Calculated properties

| crystal | case | theory | remark | ⁶⁷Zn NQCC (C_Q) [MHz] | electric field gradient asymmetry parameter |
|---|---|---|---|---|---|
| amorphous Ga-Zn-O with Ga:Zn = 1:2 | Zn atom (with a share of the trapped electrons; neighbours O at 1.89, 2.03 and 2.28 Å; nearest metal Zn at 2.47 Å; 3.88 Å from the defect) at interstitial H (charge -1; as a hydroxyl; nearest metals Zn at 2.4 Å, Zn at 2.4 Å, Zn at 2.7 Å, Zn at 2.9 Å and Ga at 3.3 Å) | HSE06 on r²SCAN geometries | such values missed their lab check; a learned potential made the glass; metals trap two of the electrons, and in HSE06 such forms are almost never as stable as charge +1; includes a lasting rearrangement of the glass | 34.1 | 0.62 |